At the r2SCAN shifted to the HSE06 gap level, Ba4Pb2Zn4B14O31 (P1) shows a refractive index (589 nm, 35° from c) of 1.71, a n (λ = 589 nm, E at 28° to a) of 1.77 and a refractive index for 589 nm light polarised at an angle of 21° to the b-axis of 1.79.
According to r2SCAN shifted to the HSE06 gap, La3CuO6 (#10) has a n (λ = 589 nm, E at 49° to a) of 2.07, a refractive index (589 nm, 35° from c) of 2.41 and a refractive index along the b axis at 589 nm of 2.50.
According to r2SCAN+U shifted to the HSE06 gap, BiMn2O2(AsO4) (#62) has a refractive index at 589 nm for light polarized along a of 1.97, a refractive index along the b axis at 589 nm of 2.04 and a refractive index nc at 589 nm of 2.03.
According to r2SCAN+rVV10 shifted to the HSE06 gap, CsK2OCl (#123) has an ordinary index no at 589 nm (E ⊥ c) of 1.69 and a refractive index nc at 589 nm of 1.70.
At the r2SCAN shifted to the HSE06 gap level, EuF3 (#164) shows an ordinary index no at 589 nm (E ⊥ c) of 1.49 and a refractive index nc at 589 nm of 1.55. Experiment gives EuF3 (Pnma) a refractive index of 1.59 (at 589 nm, only one index listed).
According to r2SCAN shifted to the HSE06 gap with spin–orbit coupling, K2BePo2 (#72) has a refractive index at 589 nm for light polarized along a of 2.63, a refractive index along the b axis at 589 nm of 2.69 and a refractive index nc at 589 nm of 2.83.
At the r2SCAN+rVV10 shifted to the HSE06 gap level, CuRe2O8·4H2O (#2) shows a n (λ = 589 nm, E at 29° to a) of 1.72, a refractive index for 589 nm light polarised at an angle of 56° to the b-axis of 1.75 and a refractive index (589 nm, 14° from c) of 1.76.
At the r2SCAN+rVV10 shifted to the HSE06 gap level, CsPdUS3 (Cmcm) shows a refractive index at 589 nm for light polarized along a of 2.36, a refractive index along the b axis at 589 nm of 2.49 and a refractive index nc at 589 nm of 3.06.
According to r2SCAN shifted to the HSE06 gap, KMg2AlF8 (C2/m) has a principal refractive index at 589 nm (axis close to the bc-plane normal) of 1.35, a refractive index along the b axis at 589 nm of 1.36 and a refractive index (589 nm, 5° from c) of 1.36.
According to r2SCAN+rVV10 shifted to the HSE06 gap, C16H16N4O (#2) has a refractive index for 589 nm light polarised at an angle of 9° to the b-axis of 1.65, a n (λ = 589 nm, E at 32° to a) of 1.85 and a refractive index (589 nm, 30° from c) of 2.35.
According to r2SCAN shifted to the HSE06 gap, CsKPaF6 (#163) has an ordinary index no at 589 nm (E ⊥ c) of 1.42 and a refractive index nc at 589 nm of 1.40.
According to r2SCAN shifted to the HSE06 gap, AgMnSnS4 (#74) has a refractive index at 589 nm for light polarized along a of 2.91, a refractive index along the b axis at 589 nm of 3.02 and a refractive index nc at 589 nm of 2.41.
At the r2SCAN+U shifted to the HSE06 gap level, schneiderhöhnite (Fe4As5O13) shows a n (λ = 589 nm, E at 26° to a) of 2.20, a refractive index (589 nm, 36° from c) of 2.24 and a refractive index for 589 nm light polarised at an angle of 49° to the b-axis of 2.27.
At the r2SCAN+U+rVV10 shifted to the HSE06 gap level, K2Mn3Cl8 (#166) shows an ordinary index no at 589 nm (E ⊥ c) of 1.71 and a refractive index nc at 589 nm of 1.69.
According to r2SCAN shifted to the HSE06 gap with spin–orbit coupling, Bi2ZnTiO6 (#38) has a refractive index at 589 nm for light polarized along a of 2.43, a refractive index along the b axis at 589 nm of 2.38 and a refractive index nc at 589 nm of 2.19.
At the r2SCAN+U shifted to the HSE06 gap level, Sr3Y2BiCu3FeO12 (#38) shows a refractive index at 589 nm for light polarized along a of 2.49, a refractive index along the b axis at 589 nm of 2.49 and a refractive index nc at 589 nm of 2.08.